Calculated properties

heteroepitaxial Si0.5Ge0.5 on Si(001) constrained to the substrate's in-plane lattice constant, Ge atom (bonded to 3 Si at 2.40 to 2.55 Å; 2.1 Å from the defect's centre; 7.7 Å into the Si0.5Ge0.5 from the other interface) at a Si vacancy (charge 0; 7.7 Å into the Si0.5Ge0.5 from the interface) in a stack / PBEsol ΔSCF on HSE06 geometries (remark: atoms' shifts narrowly missed their lab check; one small model of the interface) / Ge 2p BE shift vs. the same atom without the defect -0.21 eV / initial-state contribution to the Ge 2p core-level shift relative to the same atom without the defect 0.02 eV / screening part of the defect-induced Ge 2p core-level shift (same atom, with vs. without the defect) -0.23 eV
an antiparallel bilayer of MoSi2N4 sliding from AbBcBbA BaAcAaB to AbBcBbA CbBaBbC stacking, sites lettered from the bottom, anions in capitals / optB86b-vdW (remark: not checked against measurements) / peak interlayer shear stress (out of AbBcBbA BaAcAaB stacking) 1096 MPa
Si-site N complexed with H in the vicinity of the Si(001)–HfO2 interface, 2.1 Å below the upper HfO2/Si(001) interface (interface 1), in the Si / HSE06 hybrid DFT (remark: one site in one model; its depth differs with its charge; not checked against measurements) / E_b (positive if bound) vs. H_i at a depth of 7.9 Å in Si, at E_F = E_v(Si) 1.91 eV
Si, substitutional Pt impurity neighboring a substitutional In impurity, most favourable atomic arrangement for each defect charge / HSE06 hybrid DFT / ΔE^f (q = +1, E_F = E_v, hydrostatic, ΔV/V_0 = -1.5%) 96 meV / ΔE^f (q = +1, E_F = E_v, hydrostatic, ΔV/V_0 = +1.5%) -94 meV / E_f(ε) − E_f(0) for charge state q = +1 with E_F at the VBM, biaxial strain ε = -2% in the (001) plane, most favorable orientation 226 meV / E_f(ε) − E_f(0) for charge state q = +1 with E_F at the VBM, biaxial strain ε = +2% in the (001) plane, most favorable orientation -16 meV / E_form(ε = -1%) − E_form(ε = 0), uniaxial σ ∥ [110], q = +1, E_F = E_V, lowest-energy orientation 99 meV / E_form(ε = +1%) − E_form(ε = 0), uniaxial σ ∥ [110], q = +1, E_F = E_V, lowest-energy orientation -9 meV
AlN(0001) with 75% F coverage relative to the top-layer Al sites, Si atom (bonded to 3 C and N) of intact adsorbed SiMe3(NMe2), at a coverage of 1.00/nm² / r²SCAN on r²SCAN+rVV10 geometries (remark: the slab has an unscreened polarization field; a bond of the surface opens) / initial-state Bader charge of Si (no core hole) 2.80 e / Bader charge of Si with the core hole (hole charge included) 1.94 e / core-hole-induced increase in the adsorbate's Bader electron count (overestimates CT) 0.14
substitutional Ni on a Si site at the C54 TiSi2(001)/Si-terminated 3C-SiC(111) coincidence interface, substituting for Si 1.1 Å from the interface plane, 1 solute per 0.59 nm², 3:7 surface-cell match, 10.7° rotation, SiC strained 1.6% and 1%, a < b < c setting / r2SCAN meta-GGA (remark: not checked against measurements; an idealized interface, with no sites tried inside the SiC) / E_seg relative to a substitutional site in bulk TiSi2 (negative if bound) -1.63 eV
an extra O atom in amorphous ZrB2, in one cell, at the highest saddle of the easiest endless path, with nearby atoms B 1.42, Zr 2.08, Zr 2.09, Zr 2.65 Å away / r2SCAN meta-GGA (remark: a learned potential made the glass) / imaginary mode frequency of O, lowest of three, host atoms frozen 151 cm^-1 / second-highest of the three vibrational frequencies of O in the frozen host 542 cm^-1 / O vib. freq. (highest of 3, fixed host) 774 cm^-1
surface step H2* → 2 H* over mixed Al/Rh-terminated RhAl(110) carrying 3.0 N(CH3)2 per nm², 1.01 nm² surface supercell / harmonic transition-state theory on rev-vdW-DF2 (remark: this method missed its lab check on clean surfaces' barriers) / log10 of the reverse reaction rate per site in s⁻¹ at unit coverages and 300 °C 6.1 / base-10 logarithm of the reaction probability per incident gas molecule at 300 °C, if not blocked by the layer -0.1
gas-phase abstraction WH2Cp2 + O → WHCp2 + OH / transition-state theory with Eckart tunneling on ωB97M-V//ωB97X-D3(BJ) (remark: not checked against measurements; in ωB97M-V at 300 °C it's limited by collisions, so only an upper bound; the pair may lose H2 instead; overstated, as the saddle lies below the reactants; the pair may be trapped as a complex; strong spin-orbit coupling is left out) / log10 per-collision reaction probability (HPL, 100 °C) 0.0 / log10 per-collision reaction probability (HPL, 200 °C) 0.0 / log10 per-collision reaction probability (HPL, 300 °C) 0.0 / log10 per-collision reaction probability (HPL, 400 °C) 0.0
surface reaction CH3N(CH2)CH2* → CH2NCH2* + CH3* on η2 CuAl(001) (Al/Cu termination, b < c < a setting) / optB88-vdW//rev-vdW-DF2 (remark: the same calculation in rev-vdW-DF2 missed its lab check; a stray imaginary mode, so a lower structure may lie near) / activation energy from the adsorbed reactant 1.78 eV
amorphous multicomponent oxide with In, Ga and Zn cations in a mole ratio of 1:2:1, Zn atom (with a share of the trapped electrons; neighbours O at 1.94, 2.01 and 2.02 Å; nearest metal Ga at 2.44 Å; 1.58 Å from the defect) at an O vacancy holding one H (charge -1; as H on metal; the missing O was bonded to 2 In and 1 Ga; nearest metals Zn at 1.6 Å, Ga at 1.7 Å, In at 2.3 Å, In at 2.5 Å and In at 3.7 Å) / r²SCAN ΔSCF (remark: not checked against measurements; a learned potential made the glass; metals trap two of the electrons, and in HSE06 such forms are almost never as stable as charge +1; without the cell's charged background, about 0.2 eV higher per unit of positive charge) / core-electron binding energy shift ΔCEBE of Zn 2p from the Zn mean in the defect-free film -0.31 eV
ZnO, As-for-O substitution, N↑ − N↓ equivalent to 0 μB at q = +3 and 1 μB at q = +2 / HSE06 hybrid DFT (remark: it has rearranged away from the named sites; the same atoms are lower as another defect; a lower electronic state was found; one charge is never the lowest (negative U); from an extrapolated curve; such values missed their lab check) / Franck–Condon relaxation energy in charge state +2 after a vertical transition from charge state +3 1.88 eV
single Pt atom adsorbed on monolayer 1T-HfSe2 / transition-state theory on HSE06//r²SCAN+rVV10 with r²SCAN+rVV10's prefactor (remark: the same calculation in r2SCAN+rVV10 missed its lab check on barriers) / jump rate per path along the easiest diffusion direction at 25 °C 44 s⁻¹ / jump rate per path along the easiest diffusion direction at 100 °C 6200 s⁻¹ / jump rate per path along the easiest diffusion direction at 250 °C 1.8e+06 s⁻¹ / jump rate per path along the easiest diffusion direction at 400 °C 4e+07 s⁻¹
MgO, O vacancy defect neighboring a N-for-O substitution, charge +2, spin 1/2, about C2 symmetry, nucleus: Mg with 4 O at 1.96 to 2.09 Å and 1 N at 2.07 Å, 2.07 Å from the atom with the most spin, mean of 2 alike / HSE06 hybrid DFT (remark: the isotropic part lacks core polarization) / A_iso(²⁵Mg) 4.47 MHz / b(²⁵Mg) = (A∥ − a)/2 -0.24 MHz
clean RuO2(110), ordered monolayer of the amine C6H7N (R-NH2 → RNH2*, R = phenyl), coverage 5.1 molecules nm⁻², 2 per surface cell / rev-vdW-DF2 (remark: not checked against measurements; r2SCAN+rVV10's magnetism here may be an artefact) / work function of the surface without the monolayer 5.68 eV
oxidative addition Ru(CO)4(g) + H2S(g) → RuH(SH)(CO)4(g) / ωB97X-D3(BJ) / Hirshfeld charge of Ru in the first reactant 0.13 e / second reactant's reacting S–H bond length 1.34 angstrom / S–H Mayer bond order in the second reactant (reacting bond) 0.99 / Hirshfeld charge on S in the second reactant -0.13 e
ligand redistribution CoCl2(g) + SiH2Cl2(g) → CoHCl(g) + SiHCl3(g) / transition-state theory with Eckart tunneling on r²SCAN-D4//ωB97X-D3(BJ) (remark: not checked against measurements) / log₁₀ of the second-order rate constant (cm³ molecule⁻¹ s⁻¹) in the infinite-pressure limit at 100 °C -19.8 / log₁₀ of the second-order rate constant (cm³ molecule⁻¹ s⁻¹) in the infinite-pressure limit at 200 °C -18.4 / log₁₀ of the second-order rate constant (cm³ molecule⁻¹ s⁻¹) in the infinite-pressure limit at 300 °C -17.6 / log₁₀ of the second-order rate constant (cm³ molecule⁻¹ s⁻¹) in the infinite-pressure limit at 400 °C -17.0
anatase TiO2 [I41/amd], vanadium-for-Ti substitution, charge -1, spin 1, about C2v symmetry, nucleus: O with 2 Ti at 1.85 to 1.93 Å and 1 V at 2.01 Å, 2.01 Å from the atom with the most spin, mean of 2 alike / HSE06 hybrid DFT / smallest-magnitude principal value of the ¹⁷O hyperfine tensor -0.13 MHz / principal component of A(¹⁷O) with the second-largest magnitude 2.27 MHz / largest-magnitude principal value of the ¹⁷O hyperfine tensor 2.92 MHz / core correction A_1c to the ¹⁷O Fermi-contact hyperfine coupling 0.28 MHz
amorphous multicomponent oxide with In, Ga and Zn cations in a mole ratio of 1:1:2, Ga atom (bonded to 4 O; 3.25 Å from the defect) at an O vacancy holding one H (charge +1; as H on metal; the missing O was bonded to 2 In and 2 Zn; nearest metals Zn at 1.7 Å, In at 2.2 Å, In at 2.5 Å, Zn at 2.7 Å and Ga at 3.2 Å) / r2SCAN meta-GGA (remark: such values missed their lab check; a learned potential made the glass) / ⁷¹Ga quadrupole coupling constant (C_Q) 15.0 MHz / quadrupolar asymmetry 0.21
unsupported (101) nanosheet comprising 6 cationic layers of orthorhombic Pca21-Hf0.5Zr0.5O2, [001] polar axis, Hf and Zr on alternating atomic planes, pristine surfaces / r²SCAN on r²SCAN+rVV10 geometries (remark: not checked against measurements; it may have no barrier to the lower form; only metastable) / electron potential energy in vacuum outside the positive polar surface minus that outside the negative one -0.90 eV
a single Sn adatom at a close-packed step of V(110) / transition-state theory on RPBE with PBEsol's prefactor (remark: the same calculation in r2SCAN+rVV10 missed its lab check on barriers) / downhill hop rate across the step edge, per path, 25 °C 0.00094 s⁻¹ / downhill hop rate across the step edge, per path, 100 °C 1.2 s⁻¹ / downhill hop rate across the step edge, per path, 250 °C 3900 s⁻¹ / downhill hop rate across the step edge, per path, 400 °C 360000 s⁻¹
Ga3AlP4 [P-43m], interstitial Co atom, atomically ordered alloy, each species in equilibrium with its pure elemental phase / HSE06 hybrid DFT (remark: a lower state may be missing; a hybrid suits this metal reservoir poorly; not checked against measurements) / ΔH_f (E_F = E_VBM + E_g/2) 1.20 eV / favored charge state for the Fermi level at the gap center 1 e / E_form at the VBM (q = +1) 0.06 eV / E_form at the VBM (q = 0) 1.99 eV
GaAs (110) surface, OH:Ga = 1:1 and H:As = 1:1 in the top layer, OH on Ga and H on As, reaction O-H* + ZnEt2 → O-ZnEt* + C2H6 (first ligand exchange), surface cell area 1.35 nm² / transition-state theory on HSE06-D3(BJ)//r²SCAN+rVV10 (remark: r2SCAN+rVV10 missed its lab check on barriers) / log10 of the reaction rate per free site in s⁻¹ from the gas at 1 Torr and 100 °C 1.0 / log10 of the reaction rate per free site in s⁻¹ from the gas at 1 Torr and 200 °C 0.6 / log10 of the reaction rate per free site in s⁻¹ from the gas at 1 Torr and 300 °C 0.4 / log10 of the reaction rate per free site in s⁻¹ from the gas at 1 Torr and 400 °C 0.3 / log10 of the rate constant in s⁻¹ from the adsorbed state at 100 °C 2.8 / log10 of the rate constant in s⁻¹ from the adsorbed state at 200 °C 4.8
t-ZrO2, Y-for-Zr substitution / HSE06 hybrid DFT (remark: the host's gap may be too narrow; not checked against measurements) / (+/-) defect level above the top of the valence band 1.50 eV / (+/-) defect level below the bottom of the conduction band 4.20 eV